Simulation summary

CH adlayer on the Al-terminated Al3Ti(110) surface, 1.4 nm² of surface per periodic cell / rev-vdW-DF2 (remark: the surface itself rearranges; at best metastable in rev-vdW-DF2; may be far too high, as forms that rebuild the surface were set aside) / work function Φ at 9.3 nm⁻² 3.79 eV
HCHO* → HCO* + H* on Ru(10-11) / RPBE//rev-vdW-DF2 (remark: not checked against measurements) / reaction energy relative to isolated adsorbed species, without coadsorbate interactions -0.48 eV
Co substituting for one Ta atom at a depth of 2.2 Å in Ta(110) / RPBE on rescaled rev-vdW-DF2 geometries (remark: the same calculation in rev-vdW-DF2 missed its lab check on pure metals; its moment differs between functionals, so its structure may too) / E_f(Co_Ta) referenced to solid Ta and FM bulk Co 0.24 eV
InMe3 adsorbed on β-Si3N4(0001) with 6.0 OH and 6.0 NH per nm², adsorbed as the whole molecule, 0.67 per square nanometre / RPBE-D3//r2SCAN+rVV10 (remark: not checked against measurements; the surface is metastable, as it has a lower form) / binding energy to the surface (negative if bound) -0.61 eV
Ir on Ti's site in amorphous Ru50Ti50, mean over sites / DFT (r2SCAN) (remark: a learned potential made the glass) / Bader charge of Ir -1.15 e / volume of the Bader basin of Ir 19.7 Å3 / Ir magnetic moment 0.0 μB / first-neighbour distance of the Ir atom 2.47 Å
HfZrO4 (Pc), W on Hf's site next to interstitial O, polar orthorhombic phase, Hf and Zr in alternate (001) planes, charge 0, on the O site with 2 Hf at 2.04 to 2.13 Å and 1 Zr at 2.17 Å, atom: Zr with 8 O at 2.01 to 2.39 Å, 2.4 Å from the defect / PBEsol ΔSCF on r2SCAN geometries (remark: such values missed their lab check, which had only other elements) / change in zirconium 3d binding energy from its perfect-crystal value -0.15 eV
B2H6 on the hydroxylated (0001) surface of hexagonal La2O3 carrying 10.0 OH groups per nm², coverage 0.83 per nm², reacted: 1 of its B on 1 O, 1 of its H on 1 La, rearranged, and in the adsorbate 1 B-H bond opened, and in the surface 1 O-H bond opened and 1 O-H bond formed / RPBE-D3//r2SCAN+rVV10 (remark: not checked against measurements; one of several forms of this termination; the surface is metastable, as it has a lower form; other products may be lower) / reactive adsorption energy from the gas (negative if exothermic) -1.58 eV
amorphous SiO2 with 4.1 OH/nm², reaction OH* + ethanedithiol → C2H5S2* + H2O (ethanedithiol = 1,2-ethanedithiol), A = 1.45 nm², P = 10 Pa / transition-state theory on rev-vdW-DF2//r2SCAN+rVV10 (remark: not checked against measurements; one patch of a glass that a learned potential made; the slab has a lower form) / E_a,des of the gaseous product at 250 °C (Arrhenius) 0.54 eV / lg(k_des/s⁻¹) for gaseous product desorption, T = 250 °C 10.9